Calculated properties

vanadium titanium oxide (V2Ti2O7) (space group P-1) by HSE (remark: doubtful: the cells may be in different spin or electronic states, so their differences needn't come from the stated change) → largest spin moment on one atom 1.571 μB
IrRh (space group Pmmn), (110) surface, 11.0 Å film by HSE → calculated band gap 0.00 eV
Be2GeP4Sn (space group I-4) by DD-r²SCANH → calculated widest gap near the Fermi level 1.625 eV, calculated gap between filled and empty levels 1.625 eV
intermetallic RbK3Na2Bi2 (space group P3m1), point defect V_K^{0} (next to 4 Bi, 1 K, 3 Na and 3 Rb), simulation box of 32 atoms by r²SCAN → mean outward shift of the defect site's first shell of neighbours -0.132 Å, largest shift of a host atom 0.487 Å
V5B2C (space group I4/mcm) by HSEsol → density of states within about 0.4 eV of the Fermi level 0.320 states/eV per atom
Ta8Pt (space group Fmmm), W substituting for Ta (next to 8 Ta), 1 in 32 by HSE (remark: doubtful: it includes the strain energy of another functional's geometry) → substitution energy -0.19 eV
Ca2Rh3AlSi4 (space group P-4m2), neutral Ca vacancy, 30-atom cell, from the pure elements by GGA-PBEsol → defect formation energy 3.60 eV
Ga3Al5As7Sb (space group Cm), Sn substituting for Ga (site 2 of 3), 1 in 6 by r²SCAN (remark: doubtful) → substitution energy 1.66 eV
Mg8SiSn3, (111)-oriented film, thickness ~12 Å, Cd replacing the outermost Mg atoms by DFT-LDA (remark: doubtful) → work function 4.18 eV
magnesium mercury zinc telluride (MgHg2Zn2Te5) (space group I-4m2), (100) slab, thickness t = 4.5 Å by HSE → surface energy 0.17 J/m²
intermetallic Ta2Nb3Pt (space group Cmmm) by r²SCAN → volume 17.4 Å³ per atom
Cd2HgS2Se (space group Imm2), (010) slab, thickness t = 8.4 Å by r²SCAN → surface energy 0.33 J/m²
scandium molybdenum boride (ScMoB2) (space group Amm2), (010) slab, thickness t = 4.9 Å by r²SCAN → work function 3.58 eV
Heusler AlCo2Ti (space group Fm-3m), point defect Ta_Co, 1 out of 16 by DFT-LDA → density of states within about 0.4 eV of the Fermi level 0.855 states/eV per atom, spin polarisation near the Fermi level 2.22 %, net spin moment of the cell 1.566 μB, largest spin moment on one atom 0.250 μB
NiV2S4 (space group C2/m), (001) surface, 5.2 Å film by HSE → work function 5.42 eV
stannite CdCu2SiTe4 (space group I-42m), point defect As_Cd, 1 out of 4 by SevenNet-0 (machine-learned potential) → substitution energy 1.33 eV
intermetallic SrCa2Pd2 (space group P4/mbm), (100) slab, thickness t = 15.8 Å by MACE-MPA-0 (machine-learned potential) → surface energy 0.55 J/m²
GeO4Si (space group Cmmm), (010) slab, thickness t = 6.1 Å by r²SCAN+rVV10 (remark: doubtful: it includes the strain energy of another functional's geometry) → surface energy 1.30 J/m²
NbS3Se5W3 (space group P3m1), point defect Cl_S (site 1 of 3), 1 out of 9 by mTASK → density of states within about 0.4 eV of the Fermi level 0.282 states/eV per atom
GeLa6Se5 (space group C2/m), (010) slab, thickness t = 19.3 Å by PET-OMAD-S (machine-learned potential) → surface energy 0.69 J/m²
Na2Li2PbSb2 (space group R-3m), (10-11) surface, 8.4 Å film by PBEsol+D3(BJ) → calculated smallest direct gap 0.594 eV
In3Al3PAs5 (space group P1), neutral As-on-In antisite (site 2 of 3), 36-atom cell, from the pure elements by HSE (remark: doubtful: it includes the strain energy of another functional's geometry) → defect formation energy 2.15 eV
WNi8 (space group I4/mmm), (001) surface, 7.1 Å film by GGA-PBEsol → surface energy 2.91 J/m²
Hf4Zr2CO2 (space group C2/m) by HSE → transverse speed of sound in a polycrystal 2.596 km/s, elastic Debye temperature 345.0 K
GaIn3SSe3, point defect Zn_Ga in a sheet, 1 out of 4 by r²SCAN (remark: doubtful) → ionization potential 5.99 eV
intermetallic NbMo11Al4 (space group Amm2), point defect V_Mo^{0} (site 5 of 6), simulation box of 32 atoms by rev-vdW-DF2 → density of states within about 0.4 eV of the Fermi level 0.592 states/eV per atom
Cu2SiTe3 (space group Cm) by r²SCAN → volume 26.0 Å³ per atom
hafnium ruthenium carbide (HfRu3C) (space group Pm-3m), point defect F_C, 1 out of 8 by GGA-PBEsol → density of states within about 0.4 eV of the Fermi level 0.558 states/eV per atom
Cd3Hg3Zn2Se8 (space group Cmm2), neutral Hg vacancy (site 1 of 2), 32-atom cell, from the pure elements by r²SCAN → defect formation energy 2.42 eV
AgCu4 (space group I4/mmm), Ni substituting for Cu (next to 12 Cu), 1 in 20 by r²SCAN → lattice constant a 2.712 Å, lattice constant c 17.12 Å, mean distance from the doped site to its 12 nearest neighbours 2.543 Å, change in volume per atom -0.479 %
iron cobalt nitride (Fe6Co2N), (101)-oriented film, roughly 8 angstroms thick, using the ordered phase's crystallographic axes, outermost cobalt atoms replaced by manganese by GGA-PBEsol → work function 4.82 eV
ZrIn6 (space group Fm-3m), Ag substituting for In, 1 in 24 by GGA-PBEsol → density of states within about 0.4 eV of the Fermi level 0.501 states/eV per atom